DFT results

[DFT-HSE06] zinc-blende ZnS (F-43m), Si on S's site: shortest Si–Zn bond length, q = 0 = 2.34 Å, off-center distance of the Si dopant, charge state 0 = 0.08 Å, shortest Si–Zn bond length, q = -1 = 2.29 Å, off-center distance of the Si dopant, charge state -1 = 0.09 Å